Computed values

Crystal	System	Method	Formed Hf-H bond length in the final state (FS) [angstrom]
hydroxylated (101) surface of α-cristobalite SiO2, 4.9 OH nm⁻², all single silanols	reaction O-Hf(OEt)3* → O-HfH(OEt)2* + MeCH=O (β-hydride elimination; following O-H* + Hf(OEt)4 → O-Hf(OEt)3* + EtOH; the grafted Hf is bonded to one O and one OH of the surface), 1.63 nm² cell	r2SCAN+rVV10	1.87